Computed values

## orthorhombic Sc8Ru2Sn (space group Imm2)
r²SCAN results
resistivity × MFP, worst axis: 76.9 ×10⁻¹⁶ Ω m²

## tetragonal IrAg2Zn5 (space group I4/mmm)
r²SCAN results
resistivity × MFP, worst axis: 20.3 ×10⁻¹⁶ Ω m²

## tetragonal YRhPtSi2 (space group I-4m2)
r²SCAN results
resistivity × MFP, worst axis: 21.4 ×10⁻¹⁶ Ω m²

## orthorhombic NdNi12B6 (space group Cmc21)
r²SCAN results
resistivity × MFP, worst axis: 43.4 ×10⁻¹⁶ Ω m²

## tetragonal UAu2Sn (space group I4/mmm)
r²SCAN results
resistivity × MFP, worst axis: 29.0 ×10⁻¹⁶ Ω m²

## tetragonal Hf2AlGe4 (space group P-4m2)
r²SCAN results
resistivity × MFP, worst axis: 62.2 ×10⁻¹⁶ Ω m²

## InTa2Se4 (space group Imm2)
r2SCAN+rVV10 results
resistivity × MFP, worst axis: 699 ×10⁻¹⁶ Ω m²

## Mo2AsP3 (space group Cm)
r²SCAN results
resistivity × MFP, worst axis: 90.5 ×10⁻¹⁶ Ω m²

## La6As5F (space group C2/m)
r2SCAN+rVV10 results
resistivity × MFP, worst axis: 32.7 ×10⁻¹⁶ Ω m²

## monoclinic ScPdP (space group P21/m)
r²SCAN results
resistivity × MFP, worst axis: 182 ×10⁻¹⁶ Ω m²

## Mg2Co3Sn (space group R-3m)
r²SCAN results
resistivity × MFP, worst axis: 20.7 ×10⁻¹⁶ Ω m²
charge-current spin polarization Pj: 86 %

## triclinic Y4B3C4 (space group P-1)
r²SCAN results
resistivity × MFP, worst axis: 78.5 ×10⁻¹⁶ Ω m²

## orthorhombic Zr3NiN (space group Cmcm)
r²SCAN results
resistivity × MFP, worst axis: 25.8 ×10⁻¹⁶ Ω m²

## rhombohedral Sc3MgCu4 (space group R-3m)
r²SCAN results
resistivity × MFP, worst axis: 15.5 ×10⁻¹⁶ Ω m²

## rhombohedral CsAgMn2I8 (space group R-3)
r2SCAN+U+rVV10 results
resistivity × MFP, worst axis: 160 ×10⁻¹⁶ Ω m²
charge-current spin polarization Pj: 100 %

## monoclinic TaPd6Ag3 (space group P21/m)
r²SCAN results
resistivity × MFP, worst axis: 30.5 ×10⁻¹⁶ Ω m²